Simulation summary

formula; system; method; remark; std. dev. over samples of the combined lowest formation energy and long-range migration barrier, charge +1 [eV]
interstitial H in amorphous In2O3 (in cells of 150 atoms); electron chemical potential at the CBM, ½H2 as the reservoir; DD-PBE0; "a learned potential made the glass; the activation energy is too high, to judge by measurements on In-Ga-Zn oxides"; 0.07